Q: What does r²SCAN+rVV10 with HSE06 band edges give for the hexagonal MgTe(10-10)/monoclinic LuTaO4(010) heterojunction?
A: The valence band offset ΔE_v (positive if lower in the substrate) is 3.38 eV and the conduction band offset ΔE_c (positive if lower in the substrate) is 0.78 eV.

Q: What does DFT (r2SCAN) give for Nb3Os on AlGaSb2(110)?
A: The interfacial energy is 0.81 J/m^2.

Task: estimate the r²SCAN+rVV10 result for MoTe2 on ZrS3.
Answer: binding energy E_b 17.42 meV Å⁻², interface spacing 3.61 Å and interface dipole (ID) -0.027 eV

Task: estimate the r²SCAN+rVV10 with HSE06 band edges result for the hexagonal Cr2AlC(0001)/hexagonal BeO(11-20) interface (remark: this method failed a lab check: a barrier's change between two metals on one substrate).
Answer: Schottky barrier height for electrons 4.33 eV and Schottky barrier height for holes 5.26 eV

Q: What does r²SCAN with HSE06 band edges give for RhTe on Ge(100) (remark: this method failed its lab check)?
A: The Schottky barrier height for electrons is 0.65 eV and the Schottky barrier height for holes is 0.00 eV.

Q: What does r²SCAN with HSE06 band edges give for TaV2 on 3C-SiC(110) (remark: this method failed its lab check)?
A: The Schottky barrier height for electrons is -0.09 eV and the Schottky barrier height for holes is 2.31 eV.

Q: What does dielectric-dependent PBE0 give for amorphous Hf0.8Nb0.2O2.1 on 4H-SiC (remark: a learned potential made the glass)?
A: The computed forbidden gap width of the dielectric is 5.549 eV.

Task: estimate the r²SCAN+rVV10 result for Ag(111) on La2SiO5(100) (X1 oxyorthosilicate structure).
Answer: equilibrium interface separation d_eq 2.59 Å

Q: What does DFT (r2SCAN) give for Mg on ZnSe(110)?
A: The interfacial energy is -1.07 J/m^2.

Q: What does r²SCAN+rVV10 give for CuZn(110)/Al-terminated 211 MAX-type Ti2AlN(0001)?
A: The ideal work of separation is 2.69 J/m^2, the metal–substrate work of adhesion W_a (not exceeding 2σ_metal) is 2.69 J/m^2, the contact angle is 48 deg and the equilibrium interface separation d_eq is 2.08 Å.

Task: estimate the r²SCAN+rVV10 with HSE06 band edges result for the orthorhombic AlInN2(110) [wurtzite (10-10)]/tetragonal BaS3(101) heterojunction.
Answer: valence band offset ΔE_v (positive if lower in the substrate) -0.09 eV and conduction band offset ΔE_c (positive if lower in the substrate) -0.03 eV

Task: estimate the r²SCAN+rVV10 with HSE06 band edges result for the face-centered cubic Pt(111)/hexagonal PbI2(0001) [4H polytype] interface (remark: this method failed a lab check: a barrier's change between two metals on one substrate).
Answer: Schottky barrier height for holes 1.80 eV